Calculated properties

ωB97X-D3(BJ) gives an intermediate of the gas-phase reaction Al(CH3)3 + Si(OH)3(Si(OH)3) → Al(Si(OH)3)(CH3)2 + Si(OH)3(CH3) (singlet, whose only reacting bonds are the old Si-Si and the new Si-C; second reactant: a molecular model of an oxygen vacancy, which is an Si-Si bond; surface modeled: silica) a d(Si–C) for the bond formed by the reaction of 1.88 Å and a Mayer bond order of the Si–C bond formed in the reaction of 1.11.